- Mg8Pd2In (C2/m): r²SCAN average Bader charge of Mg 1.34 e, average Bader charge of Pd -3.94 e, average Bader charge of In -2.83 e
- barium palladium oxide BaPd3O4 (Pm-3n): r²SCAN average Bader charge of Ba 1.52 e, average Bader charge of Pd 0.81 e, average Bader charge of O -0.99 e
- Ca2MgIr3Ge4 (P-4m2): r²SCAN average Bader charge of Ca 1.43 e, average Bader charge of Mg 1.58 e, average Bader charge of Ir -1.35 e, average Bader charge of Ge -0.10 e
- AgY6Te3Se2 (C2/m): r2SCAN+rVV10 average Bader charge of Ag -2.30 e, average Bader charge of Y 1.68 e, average Bader charge of Te -1.50 e, average Bader charge of Se -1.63 e
- Sc2YSiC (P4/mmm): r²SCAN average Bader charge of Y 1.62 e, average Bader charge of Sc 1.53 e, average Bader charge of Si -2.30 e, average Bader charge of C -2.37 e
- barium strontium rhenium nitride BaSrReN3 (P6_3/mmc): r²SCAN average Bader charge of Ba 1.47 e, average Bader charge of Sr 1.58 e, average Bader charge of Re 1.39 e, average Bader charge of N -1.48 e
- K3Cs3GeI8 (R-3m): r2SCAN+rVV10 average Bader charge of Cs 0.81 e, average Bader charge of K 0.83 e, average Bader charge of Ge 0.81 e, average Bader charge of I -0.72 e
- La2ScGa (P21/m): r²SCAN average Bader charge of La 0.59 e, average Bader charge of Sc 0.76 e, average Bader charge of Ga -1.94 e
- yttrium palladium arsenide YPd4As2 (Cmmm): r²SCAN average Bader charge of Y 1.85 e, average Bader charge of Pd -0.33 e, average Bader charge of As -0.26 e
- intermetallic Sc4AgAl3 (P4/mmm): r²SCAN average Bader charge of Sc 1.36 e, average Bader charge of Ag -1.49 e, average Bader charge of Al -1.31 e
- MgCaSrBaSi2O8 (P3m1): r²SCAN average Bader charge of Ba 1.62 e, average Bader charge of Sr 1.62 e, average Bader charge of Ca 1.63 e, average Bader charge of Mg 1.77 e, average Bader charge of Si 3.30 e, average Bader charge of O -1.65 e
- iron nickel nitride Fe3Ni2N (P4_132): r²SCAN average Bader charge of Fe 0.66 e, average Bader charge of Ni -0.27 e, average Bader charge of N -1.44 e
- intermetallic YSc2Au4In (R-3m): r²SCAN average Bader charge of Y 1.80 e, average Bader charge of Sc 1.64 e, average Bader charge of Au -1.37 e, average Bader charge of In 0.42 e
- FeSbTe (P21/c): r²SCAN average Bader charge of Fe 0.19 e, average Bader charge of Sb 0.11 e, average Bader charge of Te -0.30 e
- lithium copper vanadate (Imma): r2SCAN+U average Bader charge of Li 0.91 e, average Bader charge of Cu 1.27 e, average Bader charge of V 2.27 e, average Bader charge of O -1.11 e
- Dy4B4O11F2 (C2/c): r²SCAN average Bader charge of Dy 2.29 e, average Bader charge of B 2.42 e, average Bader charge of O -1.56 e, average Bader charge of F -0.84 e
- barium ruthenium fluoride Ba2RuF8 (C2/m): r²SCAN average Bader charge of Ba 1.75 e, average Bader charge of Ru 2.22 e, average Bader charge of F -0.71 e
- palladium titanium telluride PdTiTe2 (P2_1/c): r2SCAN+rVV10 average Bader charge of Pd -0.58 e, average Bader charge of Ti 1.49 e, average Bader charge of Te -0.45 e
- intermetallic VFe9Al2 (P4/mmm): r²SCAN average Bader charge of V 0.85 e, average Bader charge of Fe -0.43 e, average Bader charge of Al 1.50 e
- monoclinic LiYO2 (P21/c): r²SCAN average Bader charge of Li 0.89 e, average Bader charge of Y 2.19 e, average Bader charge of O -1.54 e
- intermetallic La3AgAu (Cmcm): r²SCAN average Bader charge of La 1.01 e, average Bader charge of Ag -1.29 e, average Bader charge of Au -1.73 e
- CaMo6Te8 (R-3): r2SCAN+rVV10 average Bader charge of Ca 1.48 e, average Bader charge of Mo 0.58 e, average Bader charge of Te -0.62 e
- C8H6BrN (P-1): r2SCAN+rVV10 average Bader charge of C 0.12 e, average Bader charge of H 0.06 e, average Bader charge of N -1.29 e, average Bader charge of Br -0.03 e
- intermetallic Y3NiGa5 (P-62m): r²SCAN average Bader charge of Y 1.57 e, average Bader charge of Ni -0.87 e, average Bader charge of Ga -0.77 e
- intermetallic La2Pd4AuAl3 (P-4m2): r²SCAN average Bader charge of La 1.61 e, average Bader charge of Pd -1.61 e, average Bader charge of Au -0.85 e, average Bader charge of Al 1.36 e
- BaCuNpSe3 (P21/m): r2SCAN+rVV10 average Bader charge of Ba 1.45 e, average Bader charge of Cu 0.30 e, average Bader charge of Np 1.75 e, average Bader charge of Se -1.17 e
- BaNi (Cmcm): r²SCAN average Bader charge of Ba 0.97 e, average Bader charge of Ni -0.97 e
- Gd2AsCl2 (P-3m1): r2SCAN+rVV10 average Bader charge of Gd 1.72 e, average Bader charge of As -1.86 e, average Bader charge of Cl -0.79 e
- intermetallic Sr2Pt3InGa4 (P-4m2): r²SCAN average Bader charge of Sr 1.42 e, average Bader charge of Pt -1.37 e, average Bader charge of In 0.13 e, average Bader charge of Ga 0.28 e
- barium palladium antimonide BaPd2Sb2 (I4/mmm): r2SCAN+rVV10 average Bader charge of Ba 1.29 e, average Bader charge of Pd -0.52 e, average Bader charge of Sb -0.12 e
- KBaLaF6 (P-6): r²SCAN average Bader charge of K 0.89 e, average Bader charge of Ba 1.71 e, average Bader charge of La 2.38 e, average Bader charge of F -0.83 e
- intermetallic MoZn2 (Fd-3m): r²SCAN average Bader charge of Mo 0.31 e, average Bader charge of Zn -0.16 e